DFT results

compound & case & method & remark & result \\
\hline
layered hexagonal phase of GaN with a lanthanum cation fraction of 33.3%, constrained to stay flat & lattice-matched in plane to wurtzite (0001), biaxially strained by 0%, one SQS supercell (Ga$_{32}$La$_{16}$N$_{48}$) & DFT-LDA & not checked against measurements & a lattice parameter 3.394 Å; cell length c 5.923 Å \\
Li⁺ + OH + 2e⁻ product channel in the electron ionization of gas-phase Li(OH) & - & PBE0-D3(BJ)//ωB97X-D3(BJ) & not checked against measurements & 0 K thermochemical limit for the reaction 9.67 eV \\